Task: estimate the r2SCAN-D4/SMD//B3LYP-D4 with no outer waters result for the binding of SO4²⁻ to [La(H2O)9]³⁺ in water to give [La(SO4)(H2O)7]⁺ and 2 H2O (ligand, in any protonation state: sulfate) (remark: the same calculation in ωB97M-V/SMD missed its lab check; the method's mean absolute error on like measurements is 8.8 log units).
Answer: binding constant expressed as log10 K at 25 °C 11.3

Q: What does LC-ωPBE-D3(BJ)/SMD//B3LYP-D4 with no outer waters give for the reaction of [Ni(C3H4N2)(H2O)5]²⁺ with C3H4N2 in water to give [Ni(C3H4N2)2(H2O)4]²⁺ and H2O (ligand, in any protonation state: imidazole) (remark: the same calculation in ωB97M-V/SMD missed its lab check; the method's mean absolute error on like measurements is 8.8 log units)?
A: The binding constant expressed as log10 K at 25 °C is 4.5.